{"formula": "Mg₂ScCr₃S₈", "sg": "R-3m, rhombohedral", "xc": "r2SCAN meta-GGA", "ρ [g/cm^3]": 3.07, "decomposition energy ΔE_d (compound minus competing phases) [meV/atom]": 21, "cohesion energy [eV/atom]": 4.39}
{"formula": "Y₃ZrN₄", "sg": "C2/m, monoclinic", "xc": "r2SCAN meta-GGA", "ρ [g/cm^3]": 6.21, "decomposition energy ΔE_d (compound minus competing phases) [meV/atom]": 1, "cohesion energy [eV/atom]": 6.62, "DOS at the Fermi level [per eV per atom]": 0.16}
{"formula": "Zr₆Zn₂₃Si", "sg": "Fm-3m, cubic", "xc": "r2SCAN meta-GGA", "ρ [g/cm^3]": 7.47, "decomposition energy ΔE_d (compound minus competing phases) [meV/atom]": -27, "cohesion energy [eV/atom]": 2.76, "DOS at the Fermi level [per eV per atom]": 0.24}
{"formula": "NaGa3Ge", "sg": "I4mm", "xc": "r2SCAN+rVV10", "ρ [g/cm^3]": 5.07, "cohesion energy [eV/atom]": 3.00, "DOS at the Fermi level [per eV per atom]": 0.164}
{"formula": "Y6Ni2Pt", "sg": "P-62m", "xc": "r2SCAN meta-GGA", "ρ [g/cm^3]": 6.47, "decomposition energy ΔE_d (compound minus competing phases) [meV/atom]": 59, "cohesion energy [eV/atom]": 4.86, "DOS at the Fermi level [per eV per atom]": 1.01}
{"formula": "CaCeAg₄", "sg": "Imm2, orthorhombic", "xc": "r2SCAN meta-GGA", "ρ [g/cm^3]": 7.20, "decomposition energy ΔE_d (compound minus competing phases) [meV/atom]": 2, "cohesion energy [eV/atom]": 3.17, "DOS at the Fermi level [per eV per atom]": 0.65}
{"formula": "Hf₅Ge₃", "sg": "P6₃/mcm, hexagonal", "xc": "r2SCAN meta-GGA", "ρ [g/cm^3]": 12.20, "decomposition energy ΔE_d (compound minus competing phases) [meV/atom]": 7, "cohesion energy [eV/atom]": 6.22, "DOS at the Fermi level [per eV per atom]": 0.37}
{"formula": "AlAsSe₃", "sg": "Cmc2₁, orthorhombic", "xc": "rev-vdW-DF2", "ρ [g/cm^3]": 4.94, "decomposition energy ΔE_d (compound minus competing phases) [meV/atom]": 19}
{"formula": "LuIrGe", "sg": "Pnma, orthorhombic", "xc": "r2SCAN meta-GGA", "ρ [g/cm^3]": 13.70, "decomposition energy ΔE_d (compound minus competing phases) [meV/atom]": -45, "cohesion energy [eV/atom]": 6.13, "DOS at the Fermi level [per eV per atom]": 0.28}
{"formula": "LaAuSb2", "sg": "P4/nmm", "xc": "GGA-PBEsol", "ρ [g/cm^3]": 9.51, "decomposition energy ΔE_d (compound minus competing phases) [meV/atom]": 18, "DOS at the Fermi level [per eV per atom]": 0.36}
{"formula": "SrHfO3", "sg": "Pnma", "xc": "r2SCAN meta-GGA", "ρ [g/cm^3]": 7.65, "decomposition energy ΔE_d (compound minus competing phases) [meV/atom]": -49, "cohesion energy [eV/atom]": 7.00, "experimental value": "density = 7.6 g/cm³ (orthorhombic perovskite)"}
{"formula": "LuSc₁₅In₁₆S₄₈", "sg": "P1, triclinic", "xc": "HSE06+D3", "ρ [g/cm^3]": 3.91, "decomposition energy ΔE_d (compound minus competing phases) [meV/atom]": 51}
{"formula": "NiRh₃", "sg": "Pm-3m, cubic", "case": "no spin", "xc": "r2SCAN meta-GGA", "ρ [g/cm^3]": 11.71, "cohesion energy [eV/atom]": 5.16, "DOS at the Fermi level [per eV per atom]": 2.394}
{"formula": "tantalum(V) nitride (Ta₃N₅)", "sg": "Cmcm, orthorhombic", "xc": "r2SCAN meta-GGA", "ρ [g/cm^3]": 9.94, "decomposition energy ΔE_d (compound minus competing phases) [meV/atom]": -114, "cohesion energy [eV/atom]": 7.22, "experimental value": "density = 9.85 g/cm³"}
{"formula": "ScAuZn₄", "sg": "I-4m2, tetragonal", "xc": "r2SCAN meta-GGA", "ρ [g/cm^3]": 8.84, "cohesion energy [eV/atom]": 2.50, "DOS at the Fermi level [per eV per atom]": 0.299}
{"formula": "Fe₅Al₄Si", "sg": "P4/mmm, tetragonal", "xc": "r2SCAN meta-GGA", "ρ [g/cm^3]": 5.72, "decomposition energy ΔE_d (compound minus competing phases) [meV/atom]": 29, "cohesion energy [eV/atom]": 4.47, "DOS at the Fermi level [per eV per atom]": 0.39}
{"formula": "Ba2Ta2O7", "sg": "Immm", "xc": "r2SCAN+rVV10", "ρ [g/cm^3]": 7.67, "decomposition energy ΔE_d (compound minus competing phases) [meV/atom]": 14, "cohesion energy [eV/atom]": 7.09}
{"formula": "Mg₂CdS₃", "sg": "Fdd2, orthorhombic", "xc": "r2SCAN meta-GGA", "ρ [g/cm^3]": 3.03, "decomposition energy ΔE_d (compound minus competing phases) [meV/atom]": 21, "cohesion energy [eV/atom]": 3.59}
{"formula": "Pt₁₅ZnSi₈", "sg": "I-4m2, tetragonal", "xc": "r2SCAN meta-GGA", "ρ [g/cm^3]": 14.37, "decomposition energy ΔE_d (compound minus competing phases) [meV/atom]": 45, "cohesion energy [eV/atom]": 5.87, "DOS at the Fermi level [per eV per atom]": 0.30}
{"formula": "YZrGa", "sg": "I4/mmm", "xc": "r2SCAN meta-GGA", "ρ [g/cm^3]": 5.82, "decomposition energy ΔE_d (compound minus competing phases) [meV/atom]": 17, "cohesion energy [eV/atom]": 4.74}
{"formula": "zinc orthovanadate (Zn₃V₂O₈)", "sg": "Cmce, orthorhombic", "xc": "r2SCAN meta-GGA", "ρ [g/cm^3]": 4.91, "decomposition energy ΔE_d (compound minus competing phases) [meV/atom]": 0, "cohesion energy [eV/atom]": 4.96, "experimental value": "density = 5000 kg/m³"}
{"formula": "Hf₃Fe₂Si₃", "sg": "Cmcm, orthorhombic", "xc": "DFT-LDA", "ρ [g/cm^3]": 10.47, "decomposition energy ΔE_d (compound minus competing phases) [meV/atom]": 24, "DOS at the Fermi level [per eV per atom]": 0.76}
{"formula": "Na₁₆Pt₇ZrH₁₆F₆₄", "sg": "C2/m, monoclinic", "xc": "r2SCAN meta-GGA", "ρ [g/cm^3]": 4.25, "decomposition energy ΔE_d (compound minus competing phases) [meV/atom]": 3, "cohesion energy [eV/atom]": 3.73}
{"formula": "RuSe2", "sg": "Pnnm", "xc": "r2SCAN meta-GGA", "ρ [g/cm^3]": 7.80, "decomposition energy ΔE_d (compound minus competing phases) [meV/atom]": 13, "cohesion energy [eV/atom]": 4.30, "experimental value": "RuSe2 (Pa-3): cohesive energy = 4.59 eV per atom (heats of formation); RuSe2 (pyrite, Pa-3): density = 8.25 g/cm³"}
{"formula": "Cu₂Al₂TeS₃", "sg": "C2, monoclinic", "xc": "r2SCAN+rVV10", "ρ [g/cm^3]": 4.17, "decomposition energy ΔE_d (compound minus competing phases) [meV/atom]": 45, "cohesion energy [eV/atom]": 4.22}
{"formula": "Ca₂NiGe₂", "sg": "C2/m, monoclinic", "xc": "r2SCAN+rVV10", "ρ [g/cm^3]": 4.62, "decomposition energy ΔE_d (compound minus competing phases) [meV/atom]": 13, "cohesion energy [eV/atom]": 4.14, "DOS at the Fermi level [per eV per atom]": 0.43}
{"formula": "Sc₁₀As₃Te₃", "sg": "P-62m, hexagonal", "xc": "GGA-PBEsol", "ρ [g/cm^3]": 5.41, "decomposition energy ΔE_d (compound minus competing phases) [meV/atom]": 47, "DOS at the Fermi level [per eV per atom]": 0.67}
{"formula": "Ca₂MnIr₃", "sg": "R-3m, rhombohedral", "xc": "r2SCAN meta-GGA", "ρ [g/cm^3]": 11.05, "decomposition energy ΔE_d (compound minus competing phases) [meV/atom]": -31, "cohesion energy [eV/atom]": 5.29, "DOS at the Fermi level [per eV per atom]": 0.75}
{"formula": "Mn₃Nb₆O₁₁", "sg": "P-3m1, trigonal", "xc": "r2SCAN+U", "ρ [g/cm^3]": 6.08, "decomposition energy ΔE_d (compound minus competing phases) [meV/atom]": -39}
{"formula": "Sr₇Cu₈PdO₁₆", "sg": "C2/m, monoclinic", "xc": "r2SCAN+U", "ρ [g/cm^3]": 5.94, "decomposition energy ΔE_d (compound minus competing phases) [meV/atom]": 86}
{"formula": "NaCl-type zirconium monosulfide", "case": "no spin", "xc": "r2SCAN meta-GGA", "ρ [g/cm^3]": 5.74, "cohesion energy [eV/atom]": 5.88, "DOS at the Fermi level [per eV per atom]": 0.658}
{"formula": "Ti₄VGe₃", "sg": "I4/mcm, tetragonal", "xc": "r2SCAN meta-GGA", "ρ [g/cm^3]": 6.20, "decomposition energy ΔE_d (compound minus competing phases) [meV/atom]": 20, "cohesion energy [eV/atom]": 5.08, "DOS at the Fermi level [per eV per atom]": 0.54}